{"compound": "As1 F1 O1", "space_group": "P2_1, No. 4", "system": "neutral H interstitial, 36-atom simulation cell", "method": "HSE06+D3(BJ)", "remark": "doubtful", "theoretical largest gap near E_F [eV]": 2.515}